| Compound | Space group | Case | Method | Result |
|---|---|---|---|---|
| Ta$_{2}$FeMnBiSr$_{3}$O$_{12}$ | Cc | - | r2SCAN | average volume per atom 13.0 A^3/atom |
| (111)-oriented TiLi$_{3}$N$_{2}$ surface | Ia$\bar{3}$ | - | r2SCAN | vacuum work function 2.72 eV |
| ScNi2Al2Si | Pmmn | temperature: 1600 | PET-MAD | max(α$_{a}$, α$_{b}$, α$_{c}$) − min(α$_{a}$, α$_{b}$, α$_{c}$) for 300–1600 K (MD, universal ML potential) 2.8 ppm/°C |
| Co12Rh3Pt | R3m | - | r2SCAN | ρ 10.61 g cm⁻³; ΔE vs. competing phases 21 meV per atom; E$_{coh}$ per atom 4.94 eV atom⁻¹; electronic DOS g(E$_{F}$) 0.78 per eV per atom |